{"compound": "Si(110), with one H on each top Si atom, after replacing 2.4 H per nm² by I", "system": "1.25 nm² cell", "method": "r²SCAN+rVV10", "remark": "this method missed its lab check on level shifts", "vacuum-referenced VBM of the slab's upper half [eV]": -5.23, "E_LUMO − E_vac for the upper half of the slab [eV]": -4.00}
{"compound": "fluorinated α-Al2O3(0001), with 15.3 bridging F per nm²", "system": "1.37 nm² cell", "method": "HSE06//r²SCAN+rVV10", "vacuum-referenced VBM of the slab's upper half [eV]": -10.19, "E_LUMO − E_vac for the upper half of the slab [eV]": -1.50}
{"compound": "HBr/anatase-TiO2(001) (coverage 5.5 nm⁻², clean starting surface)", "system": "1.28 nm² cell", "method": "HSE06//r²SCAN+rVV10", "remark": "a rebuilt layer, which a real surface needn't reach; the starting surface has a lower form", "vacuum-referenced VBM of the slab's upper half [eV]": -7.57, "E_LUMO − E_vac for the upper half of the slab [eV]": -5.47}